Formula & Space group & Functional & Remark & Mixing energy relative to Ir2CdAl and Ir2CdGa in the P4/mmm structure [meV/atom] \\
\hline
Ga2AlCd3Ir6 & No. 65 & rev-vdW-DF2 & doubtful: it includes the strain energy of another functional's geometry & 1.492 \\
GaAl2Cd3Ir6 & No. 65 & MS-B86bl & doubtful: it includes the strain energy of another functional's geometry & 0.385 \\